First-principles data

Within PET-OMat-S (machine-learned potential), a neutral tin-on-gold antisite (12-fold site) in tetragonal Au7GaSn2Sb2 [I4/mmm] (24-atom cell, μ_i = μ_i(pure element)) is found to have a formation energy E_f of 0.61 eV. Within HSE, a neutral hafnium vacancy in tetragonal HfPt6Ga [P4/mmm] (32-atom cell, μ_i = μ_i(pure element)) (remark: doubtful: it includes the strain energy of another functional's geometry) is found to have a formation energy E_f of 6.16 eV. The neutral copper interstitial in monoclinic VB2F8 [C2/m] (33-atom cell, μ_i = μ_i(pure element)) was studied in r2SCAN+rVV10 (remark: doubtful: it includes the strain energy of another functional's geometry), where its formation energy E_f equals 3.65 eV. Within r2SCAN+D3(BJ)-ATM, the neutral helium interstitial in orthorhombic CsMg2Zn2As3 [Pmmm] (32-atom cell, μ_i = μ_i(pure element)) is found to have a formation energy E_f of 0.63 eV. A neutral copper vacancy in rhombohedral CuZn2GaSe4 [R3m] (32-atom cell, μ_i = μ_i(pure element)) was studied in HSE (remark: doubtful: it includes the strain energy of another functional's geometry), where its formation energy E_f equals 0.87 eV. A neutral zinc vacancy in orthorhombic CsKZnSn [Ama2] (32-atom cell, μ_i = μ_i(pure element)) was studied in GGA-PBEsol, where its formation energy E_f equals 0.67 eV. Within HSE, a neutral germanium-on-hafnium antisite (site 2 of 2) in monoclinic Hf3GeO8 [P2/m] (24-atom cell, μ_i = μ_i(pure element)) (remark: doubtful) is found to have a formation energy E_f of 6.52 eV. Within r2SCAN+SOC, a neutral niobium-on-molybdenum antisite in tetragonal Nb2MoSi2 [P4/mbm] (30-atom cell, μ_i = μ_i(pure element)) (remark: doubtful: it includes the strain energy of another functional's geometry) is found to have a formation energy E_f of -0.50 eV. Within r²SCAN, the neutral hydrogen interstitial in tetragonal La2Ir4Sn3Ge [P-4m2] (30-atom cell, μ_i = μ_i(pure element)) is found to have a formation energy E_f of -0.10 eV. A neutral carbon vacancy (next to 3 Mo and 3 Nb) in trigonal TaNbMo2C2 [P3m1] (24-atom cell, μ_i = μ_i(pure element)) was studied in PET-OMat-S (machine-learned potential), where its formation energy E_f equals 1.80 eV. A neutral C interstitial in RhPd2In4 [I4/mmm] (28-atom cell, from the pure elements) was studied in PET-OMAD-S (machine-learned potential), where its formation energy E_f equals 3.88 eV. Within OFR2, a neutral calcium vacancy in tetragonal CaPtN [P42/mmc] (24-atom cell, μ_i = μ_i(pure element)) (remark: doubtful: it includes the strain energy of another functional's geometry) is found to have a formation energy E_f of 3.75 eV. Within vdW-DF-cx, a neutral Nb-on-Te antisite in Rb3NbSe3Te [R3m] (32-atom cell, from the pure elements) (remark: doubtful: it includes the strain energy of another functional's geometry) is found to have a formation energy E_f of 7.50 eV. Within PET-OMAD-S (machine-learned potential), a neutral gold vacancy (14-fold site) in triclinic SrAu10Zn2 [P-1] (26-atom cell, μ_i = μ_i(pure element)) is found to have a formation energy E_f of 0.48 eV. Within GGA-PBEsol, a neutral phosphorus vacancy in orthorhombic Ga5NP2As2 [Imm2] (30-atom cell, μ_i = μ_i(pure element)) is found to have a formation energy E_f of 2.84 eV. Within SevenNet-0 (machine-learned potential), a neutral scandium vacancy (4-fold site) in cubic Sc5CuS8 [F-43m] (28-atom cell, μ_i = μ_i(pure element)) is found to have a formation energy E_f of 6.06 eV. Within rVV10, a neutral tellurium-on-selenium antisite (site 1 of 3) in hexagonal Nb2Se3Te [P-6m2] (36-atom cell, μ_i = μ_i(pure element)) is found to have a formation energy E_f of 0.65 eV. A neutral rhodium vacancy in tetragonal ScRhIn5 [P4/mmm] (28-atom cell, μ_i = μ_i(pure element)) was studied in HSE (remark: doubtful: it includes the strain energy of another functional's geometry), where its formation energy E_f equals 2.15 eV. A neutral nickel-on-rhodium antisite (site 2 of 3) in trigonal Rh3NiAl6 [P3m1] (30-atom cell, μ_i = μ_i(pure element)) was studied in HSE (remark: doubtful: it includes the strain energy of another functional's geometry), where its formation energy E_f equals 0.86 eV. Within r²SCAN, a neutral niobium vacancy (site 2 of 2) in trigonal Nb2WSe2Te4 [P3m1] (36-atom cell, μ_i = μ_i(pure element)) (remark: doubtful: it includes the strain energy of another functional's geometry) is found to have a formation energy E_f of 2.32 eV. Within r²SCAN, a neutral Hf vacancy in HfNiAuAl [P-3m1] (32-atom cell, from the pure elements) is found to have a formation energy E_f of 3.38 eV. Within r²SCAN, a neutral phosphorus-on-gallium antisite (site 1 of 2) in rhombohedral InGa6P7 [R3] (28-atom cell, μ_i = μ_i(pure element)) is found to have a formation energy E_f of 3.16 eV. A neutral native hydrogen interstitial in trigonal Ba2SeH2 [P-3m1] (30-atom cell, μ_i = μ_i(pure element)) was studied in GGA-PBEsol, where its formation energy E_f equals 1.49 eV. A neutral Cu-on-U antisite in CsUCuSe3 [Cmcm] (36-atom cell, from the pure elements) was studied in SevenNet-l3i5 (machine-learned potential), where its formation energy E_f equals 3.22 eV. A neutral platinum vacancy (4-fold site) in tetragonal Sr2Pt3PdAl4 [P-4m2] (30-atom cell, μ_i = μ_i(pure element)) was studied in r2SCAN+D3(BJ), where its formation energy E_f equals 2.60 eV. Within r²SCAN, the neutral hydrogen interstitial in triclinic Nb4Ru [P-1] (35-atom cell, Ru-rich growth conditions) is found to have a formation energy E_f of -0.14 eV. A neutral gallium vacancy (site 3 of 3) in trigonal Ga6PAs5 [P31m] (36-atom cell, μ_i = μ_i(pure element)) was studied in PBEsol+D3(BJ) (remark: doubtful: it includes the strain energy of another functional's geometry), where its formation energy E_f equals 3.23 eV. Within r²SCAN, a neutral gallium-on-phosphorus antisite (site 3 of 3) in triclinic Ga2Al2NP3 [P1] (32-atom cell, μ_i = μ_i(pure element)) is found to have a formation energy E_f of 3.14 eV. Within HSE, a neutral aluminum-on-copper antisite in monoclinic CuCdAlS3 [Cm] (36-atom cell, μ_i = μ_i(pure element)) (remark: doubtful: it includes the strain energy of another functional's geometry) is found to have a formation energy E_f of 2.82 eV. Within r2SCAN+rVV10, a neutral Pd vacancy in a sheet of PdSeO3 (40-atom cell, from the pure elements) (remark: doubtful) is found to have a formation energy E_f of 2.06 eV. Within PET-OMat-S (machine-learned potential), a neutral zinc vacancy (site 2 of 2) in tetragonal Ag12Zn3Ga [P4/mmm] (32-atom cell, μ_i = μ_i(pure element)) is found to have a formation energy E_f of 0.79 eV. Within HSE, a neutral silicon-on-germanium antisite in tetragonal Nb2Ni2GeSi [P4mm] (24-atom cell, μ_i = μ_i(pure element)) (remark: doubtful: it includes the strain energy of another functional's geometry) is found to have a formation energy E_f of -0.63 eV.